Simulation summary

Cu in place of one Al atom in the top plane of the Al-terminated NiAl(100) surface; rev-vdW-DF2; z(Cu) − z(top atoms of clean surface) -0.05 Å; Cu displacement from the ideal lattice site 0.05 Å; distance between Cu and the closest Ni atom 2.49 Å; distance between Cu and the closest Al atom 2.76 Å; partial charge on Cu from Bader analysis -0.24 e; maximum atomic displacement d_max in the host 0.10 Å